DFT results

r2SCAN on r2SCAN+rVV10 geometries run on bare MgO(100), surface Mg atom (bonded to 5 O, and to Cl of the adsorbate; 0.1 Å above the adsorbate-free surface's top heavy atom; one of 4 alike) beside intact adsorbed TiCl4, coverage 0.71 per nm² (remark: a bond of the surface opens) finished: Bader charge of Mg (ground state) = 1.68 e, Bader charge of Mg (with the core hole, counting its charge) = 2.26 e
LAK on r2SCAN geometries run on amorphous indium gallium zinc oxide with an atomic ratio of In:Ga:Zn = 5:1:6, O atom (bonded to 1 In and 3 Zn; 2.55 Å from the defect) at an O vacancy holding two H (charge +2; as one H on metal and a hydroxyl; the missing O was bonded to 1 In and 3 Zn; nearest metals Zn at 1.8 Å, In at 2.0 Å, Zn at 2.4 Å, Zn at 2.4 Å and In at 3.6 Å) (remark: such values missed their lab check; a learned potential made the glass; includes a lasting rearrangement of the glass) finished: quadrupole coupling C_Q of ¹⁷O = 3.60 MHz
transition-state theory on r2SCAN+rVV10 run on methylated amorphous SiO2 (a model of SiOCH), with 2.8 Si-CH3 and 1.4 OH per nm², reaction OH* + OctSH → C8H17S* + H2O (OctSH = 1-octanethiol), 2.90 nm² cell, gas at 10 Pa (remark: this method missed its lab check on sticking probabilities; one patch of a glass that a learned potential made; the slab may have a lower form) finished: Arrhenius activation energy of the reaction from the adsorbed state (250 °C) = 1.51 eV, log10 of the prefactor of the reaction from the adsorbed state in s⁻¹ (250 °C) = 11.2, log10 of the rate constant of the reaction from the adsorbed state in s⁻¹ (250 °C) = -3.4, log10 of the reverse rate constant in s⁻¹ (250 °C) = 5.5, log10 of the reaction probability per collision (250 °C) = -14.7
HISS run on monoclinic IGZO (InGaZnO4) [P2/m, No. 10], Li_Zn-v_In associate, with an ordered cation distribution, In sublattice site surrounded by 6 O at 2.19 Å on average, net spin moment 1 μB when the charge is -1 and 2 μB when it is -2, in a metastable geometry when it is -1 (remark: may be a broken-symmetry spin state; one charge is never the lowest (negative U); such values missed their lab check) finished: vertical emission energy if radiative (electron capture at charge -1) = 1.11 eV, vertical photoionization energy (electron release from charge -2) = 3.81 eV, vertical emission energy if radiative (hole capture at charge -2) = 0.24 eV, vertical photoionization energy (hole release from charge -1) = 2.93 eV
B3LYP-D4/C-PCM run on the second transition state in the aqueous cleavage of the Si-N bond of Si(NHSiH3)2(NH2)-NH2 (a cluster model of silicon nitride) by water (helped by H3PO4), 3 further explicit waters, etchant at 1 mol/L, associative path; at this point: 2 H transfers finished: Si-N distance (bond to the leaving group) = 1.755 Å, magnitude of the imaginary frequency = 615 cm-1
r2SCAN run on cubic nickel disilicide (NiSi2) [Fm-3m, No. 225], isolated [100] nanowire with a diameter of 0.61 nm, made, 12 atoms per unit cell, composition Ni4Si8, T = 300 K, transport along the wire axis, projected onto atomic spheres (remark: partly reconstructed from the ideal cut; magnetic here, unlike the bulk, perhaps spuriously; another spin state competes) finished: share of the ballistic conductance (on the undercoordinated atoms) = 86.0 %
scalar-relativistic r2SCAN run on isolated neutral F–Cs atom pair, head-on approach along the lowest potential curve found, at the stated c.m. energy (remark: not checked against measurements) finished: distance of closest approach (at 1 eV) = 1.585 Å, distance of closest approach (at 3 eV) = 1.520 Å, distance of closest approach (at 10 eV) = 1.373 Å, distance of closest approach (at 30 eV) = 1.180 Å, distance of closest approach (at 100 eV) = 0.949 Å, distance of closest approach (at 300 eV) = 0.727 Å
r2SCAN+rVV10 run on aniline adsorbed on 4H-SiC(0001), with one H on each top Si atom, coverage 1.02 per nm², intact (remark: not checked against measurements) finished: adsorption energy (negative if bound) = -0.46 eV